Calculated properties

## Sn$_4$In (Cmmm)
DFT (r2SCAN) results
In–In nearest-neighbor distance: 3.03 Å
Sn–Sn nearest-neighbor distance: 3.03 Å